amorphous In-Ga-Zn-O (In:Ga:Zn = 1:1:4), Zn atom (bonded to 4 O; 3.68 Å from the defect) at an O vacancy holding two H (charge +2; as one H on metal and a hydroxyl; the missing O was bonded to 1 Ga and 2 Zn; nearest metals Ga at 1.8 Å, Zn at 1.9 Å, Zn at 2.9 Å, Ga at 3.3 Å and Zn at 3.4 Å) by HSE06 on r²SCAN geometries (remark: such values missed their lab check; a learned potential made the glass) => quadrupole coupling C_Q of ⁶⁷Zn 13.8 MHz
a-InZnO (In:Zn = 1:3), Zn atom (bonded to 4 O; 3.45 Å from the defect) at an O vacancy holding one H (charge +1; as H on metal; the missing O was bonded to 1 In and 3 Zn; nearest metals Zn at 1.9 Å, In at 2.1 Å, Zn at 2.3 Å, Zn at 2.8 Å and Zn at 3.2 Å) by DFT-r2SCAN (remark: such values missed their lab check; a learned potential made the glass) => quadrupole coupling C_Q of ⁶⁷Zn 38.0 MHz, field-gradient asymmetry η 0.51
reduced-density amorphous InGaZnO4 (ρ = 4.75 g cm⁻³), Zn atom (bonded to 4 O at 1.92 to 2.02 Å), defect-free, quenched sample 5 by HSE06 on r²SCAN geometries (remark: such values missed their lab check; a learned potential made the glass) => quadrupole coupling C_Q of ⁶⁷Zn -6.2 MHz
amorphous In-Ga-Zn oxide (In:Ga:Zn = 1:2:1), Zn atom (bonded to 5 O; 3.92 Å from the defect) at interstitial H (charge +1; as a hydroxyl; nearest metals Zn at 2.4 Å, Ga at 2.4 Å, In at 2.4 Å, Ga at 2.8 Å and In at 2.8 Å) by HSE06 on r²SCAN geometries (remark: such values missed their lab check; a learned potential made the glass) => quadrupole coupling C_Q of ⁶⁷Zn -17.2 MHz
amorphous In-Ga-Zn-O (In:Ga:Zn = 5:1:6), Zn atom (bonded to 3 O; to 4 O without the defect; 1.74 Å from the defect) at an O vacancy (charge 0; the missing O was bonded to 2 In and 2 Zn; nearest metals Zn at 1.7 Å, In at 1.8 Å, In at 2.0 Å, Zn at 2.4 Å and Zn at 3.1 Å) by DFT-r2SCAN (remark: such values missed their lab check; a learned potential made the glass; the sign means little, as η is near 1) => quadrupole coupling C_Q of ⁶⁷Zn 9.9 MHz, field-gradient asymmetry η 0.96
amorphous In-Ga-Zn-O (In:Ga:Zn = 1:3:6), Zn atom (bonded to 4 O; 3.74 Å from the defect) at an O vacancy (charge 0; the missing O was bonded to 1 In, 2 Ga and 1 Zn; nearest metals Ga at 1.7 Å, Ga at 1.7 Å, Zn at 1.8 Å, In at 2.7 Å and Ga at 3.2 Å) by HSE06 on r²SCAN geometries (remark: such values missed their lab check; a learned potential made the glass) => quadrupole coupling C_Q of ⁶⁷Zn 15.7 MHz
amorphous In-Ga-Zn-O (In:Ga:Zn = 1:1:2), Zn atom (bonded to 5 O; 3.68 Å from the defect) at interstitial H (charge -1; as H on metal; nearest metals Zn at 1.7 Å, Zn at 1.7 Å, Zn at 2.7 Å, In at 2.9 Å and Zn at 3.0 Å) by DFT-r2SCAN (remark: such values missed their lab check; a learned potential made the glass; usually not the lowest form at this charge) => quadrupole coupling C_Q of ⁶⁷Zn 24.2 MHz, field-gradient asymmetry η 0.28
amorphous In-Ga-Zn-O (In:Ga:Zn = 4:2:3), Zn atom (bonded to 4 O at 1.90 to 2.35 Å), defect-free, quenched sample 4 by LAK on r²SCAN geometries (remark: such values missed their lab check; a learned potential made the glass) => quadrupole coupling C_Q of ⁶⁷Zn 31.3 MHz
amorphous In-Ga-Zn-O (In:Ga:Zn = 3:1:2), Zn atom (bonded to 4 O at 1.92 to 2.03 Å), defect-free, quenched sample 2 by LAK on r²SCAN geometries (remark: such values missed their lab check; a learned potential made the glass) => quadrupole coupling C_Q of ⁶⁷Zn -16.0 MHz